Computed values

Compound  Space group  Functional  Bulk modulus [GPa]  expt.
scheelite SrWO4  I41/a  r2SCAN  74  bulk modulus = 64 GPa